Computed values

1. Bi2AgMgBa (space group I-4m2): r2SCAN+rVV10 calculated energy band gap 0.00 eV
2. Ag2Cs2SeS (space group P21/m): r2SCAN+rVV10 electron band mass 0.73 mₑ